Computed values

| formula | space group | system | theory | remark | surface energy [J/m^2] |
|---|---|---|---|---|---|
| Mg2CdZn2Se5 | I-4m2 | (100) surface, 4.1 Å film | HSE06 hybrid DFT | - | 0.3 |
| (100) CaCu2O3 surface | Pmmn | slab thickness = 8.1 Å | SevenNet-0 (machine-learned potential) | - | 0.5 |
| (110) Ti2WAl surface | P4/mmm | slab thickness = 4.6 Å | optB88-vdW | doubtful: it includes the strain energy of another functional's geometry | 2.3 |
| YPd2Sb | P63/mmc | (11-20) surface, 11.3 Å film | vdW-DF2 | doubtful: it includes the strain energy of another functional's geometry | 0.7 |
| Mg2GeSe4 | I-42m | (101) surface, 5.2 Å film | DFT (PBEsol) | - | 0.2 |
| ruthenium monoboride (RuB) | P63/mmc | (10-10) face, slab thickness = 7.4 Å | DFT (PBEsol) | - | 2.5 |
| (100) SrMgZnGa2 surface | I-4m2 | slab thickness = 8.7 Å | DFT-LDA | doubtful: it includes the strain energy of another functional's geometry | 1.0 |
| CdHgZnS3 | P21 | (100) surface, 12.0 Å film | r2SCAN meta-GGA | - | 0.3 |
| (001) Ta8Au surface | I4/mmm | slab thickness = 5.1 Å | EAM (force field) | - | 2.1 |
| Pt4Ag | C2/m | (001) surface, 17.9 Å film | PET-OMAD-S (machine-learned potential) | - | 2.1 |
| (10-10) Sc4RhCu2Ga surface | R-3m | slab thickness = 4.0 Å | PET-OMat-S (machine-learned potential) | - | 1.4 |
| RhNi4Cu4 | I4/mmm | (001) surface, 7.0 Å film | WC | doubtful: it includes the strain energy of another functional's geometry | 2.5 |
| (0001) VSn2 surface | P6222 | slab thickness = 9.7 Å | HSE06 hybrid DFT | doubtful: it includes the strain energy of another functional's geometry | 0.4 |
| (11-20) ordered Zr0.5Ti0.5B2 surface | P6/mmm | slab thickness = 7.7 Å | DFT-LDA | doubtful: it includes the strain energy of another functional's geometry | 4.2 |
| La3Ta2N6 | I4/mmm | (101) surface, 11.9 Å film | DFT (PBEsol) | - | 1.3 |
| (001) LaPtAl surface | Pnma | slab thickness = 3.9 Å | r2SCAN meta-GGA | doubtful: it includes the strain energy of another functional's geometry | 1.0 |
| RhCo2Pt | I-4m2 | (100) surface, 5.5 Å film | SevenNet-0 (machine-learned potential) | - | 2.5 |
| Ag7Cu3 | P4/mmm | (110) surface, 4.0 Å film | optB88-vdW | doubtful: it includes the strain energy of another functional's geometry | 1.3 |
| NiSe | P63/m | (0001) surface, 7.5 Å film | GAM | doubtful: it includes the strain energy of another functional's geometry | 0.2 |
| (11-20) SrGeTeO6 surface | P312 | slab thickness = 7.6 Å | DFT (PBEsol) | - | 1.2 |
| (11-20) TiNb3C2P2 surface | P3m1 | slab thickness = 8.1 Å | MACE-MPA-0 (machine-learned potential) | - | 2.2 |
| (100) ordered W0.5Mo0.5 surface | P4/nmm | slab thickness = 4.4 Å | EAM (force field) | - | 2.4 |
| (100) Ca2IrPdZn surface | Imm2 | slab thickness = 4.2 Å | r2SCAN meta-GGA | - | 1.1 |
| MgYPt2 | P4/mmm | (110) surface, 4.9 Å film | HSE12+SOC | doubtful: it includes the strain energy of another functional's geometry | 1.1 |